compound; system; functional; remark; result
the reaction Rh(hfac)(CO)2* + H* → Rh(CO)2* + Hhfac* on Rh(211); Hhfac: hexafluoroacetylacetone (enol), hfac: hexafluoroacetylacetonate; harmonic transition-state theory on r2SCAN+rVV10//rev-vdW-DF2; "the same calculation in rev-vdW-DF2 missed its lab check on barriers; only an estimate, as no saddle converged; the slab's lower magnetic state isn't used"; "200 °C forward rate constant per site at unit coverages, log10(k/s⁻¹) 3.0; 300 °C forward rate constant per site at unit coverages, log10(k/s⁻¹) 4.7; 400 °C forward rate constant per site at unit coverages, log10(k/s⁻¹) 6.0; log₁₀(k_−1/s⁻¹), reverse step, per site with θ = 1 for each reacting adsorbate, T = 300 °C 4.0"
CHCHCCC* → CHCHC* + C2* on the Al/Cu-terminated η2-CuAl(001) surface, indexed with b < c < a; -; harmonic transition-state theory on r2SCAN+rVV10//rev-vdW-DF2; "the same calculation in rev-vdW-DF2 missed its lab check on barriers; the surface itself rearranges"; "log10 of the rate constant of the forward reaction in s⁻¹ at 200 °C -3.0; log10 of the rate constant of the forward reaction in s⁻¹ at 300 °C -0.2; log10 of the rate constant of the forward reaction in s⁻¹ at 400 °C 1.8; log₁₀(k_−1/s⁻¹), reverse step, per site with θ = 1 for each reacting adsorbate, T = 300 °C 6.7"
HI decomposition (HI* → H* + I*) over F-modified Mo(110) with 10.7 F adatoms per nm²; lateral cell area: 1.12 nm²; harmonic transition-state theory on optB88-vdW//rev-vdW-DF2; "the same calculation in rev-vdW-DF2 missed its lab check on clean surfaces' barriers; an adsorbed state may be short-lived; the layer has a lower arrangement that the search missed; the layer rearranges into a higher form than its reference, and a lower one may exist; the saddle is mainly another motion than the bond's breaking"; "log10 of the rate constant of the forward reaction in s⁻¹ at 200 °C 13.0; log10 of the rate constant of the forward reaction in s⁻¹ at 300 °C 13.1; log10 of the rate constant of the forward reaction in s⁻¹ at 400 °C 13.1"
reaction CH3* → CH2* + H* on Al-terminated Al3Ta(110) precovered with 8.6 CH3 per nm²; lateral cell area: 1.4 nm²; harmonic transition-state theory on optB88-vdW//rev-vdW-DF2; "the same calculation in rev-vdW-DF2 missed its lab check on clean surfaces' barriers; the layer has a lower arrangement that the search missed; the layer rearranges into a higher form than its reference, and a lower one may exist; a lower path, on which other bonds change too, may exist; the barrier may be too low, as DFT didn't follow the whole path"; "log10 of the rate constant of the forward reaction in s⁻¹ at 200 °C 5.1; log10 of the rate constant of the forward reaction in s⁻¹ at 300 °C 6.5; log10 of the rate constant of the forward reaction in s⁻¹ at 400 °C 7.4"
surface reaction CCCH2O* + O* ⟶ CCCHO* + OH* on the Ir(100) slab; -; harmonic transition-state theory on r2SCAN+rVV10//rev-vdW-DF2; the same calculation in rev-vdW-DF2 missed its lab check on barriers; "200 °C forward rate constant per site at unit coverages, log10(k/s⁻¹) -0.1; 300 °C forward rate constant per site at unit coverages, log10(k/s⁻¹) 2.2; 400 °C forward rate constant per site at unit coverages, log10(k/s⁻¹) 3.8; log₁₀(k_−1/s⁻¹), reverse step, per site with θ = 1 for each reacting adsorbate, T = 300 °C -2.1"
the reaction CH2NHC* → CHNHC* + H* on Co/Si-terminated CoSi2(110); -; harmonic transition-state theory on RPBE//rev-vdW-DF2; -; "log10 of the rate constant of the forward reaction in s⁻¹ at 200 °C 6.8; log10 of the rate constant of the forward reaction in s⁻¹ at 300 °C 7.9; log10 of the rate constant of the forward reaction in s⁻¹ at 400 °C 8.7; log₁₀(k_−1/s⁻¹), reverse step, per site with θ = 1 for each reacting adsorbate, T = 300 °C 8.8"
reaction Ru(cymene)(chd)* + O* → Ru(chd)* + cyclo[C(CH(CH3)2)CH(O)CHC(CH3)CHCH]* on Ru(0001) precovered with 5.0 O per nm²; 1.59 nm² cell, chd: 1,3-cyclohexadiene, cymene: p-cymene; harmonic transition-state theory on optB88-vdW//rev-vdW-DF2; "the same calculation in rev-vdW-DF2 missed its lab check on clean surfaces' barriers; only an estimate, as no saddle converged; may be too fast, as any rise to the separated fragments isn't counted"; "200 °C forward rate constant per site at unit coverages, log10(k/s⁻¹) -6.3; 300 °C forward rate constant per site at unit coverages, log10(k/s⁻¹) -3.0; 400 °C forward rate constant per site at unit coverages, log10(k/s⁻¹) -0.7"
reaction Mo((CH3)3CN)2(N(CH3)2)2* → Mo((CH3)3CN)(N(CH3)2)2* + (CH3)3CN* on Si-terminated tetragonal MoSi2(112) precovered with 4.8 CH3 per nm²; lateral cell area: 1.65 nm²; harmonic transition-state theory on rev-vdW-DF2; "this method missed its lab check on clean surfaces' barriers; the surface itself rearranges; the layer rearranges into a higher form than its reference, and a lower one may exist; getting through the layer probably has a higher barrier; no saddle, and the path may rise further; may be too fast, as any rise to the separated fragments isn't counted"; "log10 of the rate constant of the forward reaction in s⁻¹ at 200 °C -31.8; log10 of the rate constant of the forward reaction in s⁻¹ at 300 °C -25.3; log10 of the rate constant of the forward reaction in s⁻¹ at 400 °C -20.7; log₁₀ of the reaction probability per gas-surface collision at 300 °C, without blocking by the layer -39.5"
reaction AlH(MeCp)* → Al(MeCp)* + H* on Al-terminated D023-ZrAl3(110); -; harmonic transition-state theory on optB88-vdW//rev-vdW-DF2; the same calculation in rev-vdW-DF2 missed its lab check on barriers; "log10 of the rate constant of the forward reaction in s⁻¹ at 200 °C 11.0; log10 of the rate constant of the forward reaction in s⁻¹ at 300 °C 11.4; log10 of the rate constant of the forward reaction in s⁻¹ at 400 °C 11.6; log₁₀(k_−1/s⁻¹), reverse step, per site with θ = 1 for each reacting adsorbate, T = 300 °C 12.0"
reaction Ni(acac)2* + H* → Ni(acac)* + Hacac* on Al/Ni-terminated NiAl(110) precovered with 11.0 H per nm²; 1.64 nm² cell, Hacac: acetylacetone (enol), acac: acetylacetonate; harmonic transition-state theory on optB88-vdW//rev-vdW-DF2; "the same calculation in rev-vdW-DF2 missed its lab check on clean surfaces' barriers; a lower path, on which other bonds change too, may exist; only an estimate, as no saddle converged; may be too fast, as any rise to the separated fragments isn't counted"; "200 °C forward rate constant per site at unit coverages, log10(k/s⁻¹) 3.6; 300 °C forward rate constant per site at unit coverages, log10(k/s⁻¹) 5.5; 400 °C forward rate constant per site at unit coverages, log10(k/s⁻¹) 6.8"
surface reaction Al(CH3CH(CH2)CH3)3Cl(ads) + RuCl(CO)3(ads) → Al(CH3CH(CH2)CH3)2Cl(ads) + Ru(CH3CH(CH2)CH3)Cl(CO)3(ads) on RuAl(110) with Al/Ru termination; -; harmonic transition-state theory on RPBE//rev-vdW-DF2; a much lower path may exist; "200 °C forward rate constant per site at unit coverages, log10(k/s⁻¹) -4.0; 300 °C forward rate constant per site at unit coverages, log10(k/s⁻¹) -0.8; 400 °C forward rate constant per site at unit coverages, log10(k/s⁻¹) 1.4"
cleavage of RhCl3* into RhCl2* and Cl* on RhAl(110) with Al/Rh termination and 5.9 preadsorbed Cl per nm²; lateral cell area: 1.01 nm²; harmonic transition-state theory on r2SCAN+rVV10//rev-vdW-DF2; "the same calculation in rev-vdW-DF2 missed its lab check on clean surfaces' barriers; an adsorbed state may be short-lived; the saddle has no imaginary mode on a rigid slab; may be too fast, as any rise to the separated fragments isn't counted"; "log10 of the rate constant of the forward reaction in s⁻¹ at 200 °C 11.6; log10 of the rate constant of the forward reaction in s⁻¹ at 300 °C 11.8; log10 of the rate constant of the forward reaction in s⁻¹ at 400 °C 11.9"
reaction Hf(MeCp)(NH3)* → Hf(MeCp)* + NH3* on Hf/N-terminated HfN(100); -; harmonic transition-state theory on RPBE//rev-vdW-DF2; -; "log10 of the rate constant of the forward reaction in s⁻¹ at 200 °C 8.4; log10 of the rate constant of the forward reaction in s⁻¹ at 300 °C 9.4; log10 of the rate constant of the forward reaction in s⁻¹ at 400 °C 10.0; log₁₀(k_−1/s⁻¹), reverse step, per site with θ = 1 for each reacting adsorbate, T = 300 °C 3.9"
reaction Si2Cl6* → SiCl2SiCl3* + Cl* on Si-terminated C54-TiSi2(111) precovered with 8.8 Cl per nm²; lateral cell area: 1.36 nm²; harmonic transition-state theory on optB88-vdW//rev-vdW-DF2; "the same calculation in rev-vdW-DF2 missed its lab check on clean surfaces' barriers; the surface itself rearranges; the layer rearranges into a lower form than its reference; the layer has a lower arrangement that the search missed; counts from the reactant's rearranged layer; the search may have missed a lower arrangement of the layer; may include a further rebuilding of the surface; may be too fast, as any rise to the separated fragments isn't counted"; "log10 of the rate constant of the forward reaction in s⁻¹ at 200 °C -8.0; log10 of the rate constant of the forward reaction in s⁻¹ at 300 °C -4.4; log10 of the rate constant of the forward reaction in s⁻¹ at 400 °C -1.9"
I abstraction from adsorbed SiIOCH(CH2N(CH3)2)(CH3), giving SiOCH(CH2N(CH3)2)(CH3)* and I*, on Ni/Si-terminated NiSi(010) (axes b < a < c); -; harmonic transition-state theory on optB88-vdW//rev-vdW-DF2; the same calculation in rev-vdW-DF2 missed its lab check on barriers; "log10 of the rate constant of the forward reaction in s⁻¹ at 200 °C 10.2; log10 of the rate constant of the forward reaction in s⁻¹ at 300 °C 10.6; log10 of the rate constant of the forward reaction in s⁻¹ at 400 °C 11.0; log₁₀(k_−1/s⁻¹), reverse step, per site with θ = 1 for each reacting adsorbate, T = 300 °C 9.3"
the reaction Sc(acac)3* → Sc(acac)2* + acac* on Al/Sc-terminated Al3Sc(111) precovered with 2.5 CH3CH(CH2)CH3 per nm²; 2.03 nm² cell, acac: acetylacetonate; harmonic transition-state theory on rev-vdW-DF2; "this method missed its lab check on clean surfaces' barriers; the layer rearranges into a higher form than its reference, and a lower one may exist; no saddle, and the path may rise further; may be too fast, as any rise to the separated fragments isn't counted"; "log10 of the rate constant of the forward reaction in s⁻¹ at 200 °C -7.1; log10 of the rate constant of the forward reaction in s⁻¹ at 300 °C -3.5; log10 of the rate constant of the forward reaction in s⁻¹ at 400 °C -0.9; log₁₀ of the reaction probability per gas-surface collision at 300 °C, without blocking by the layer -6.5"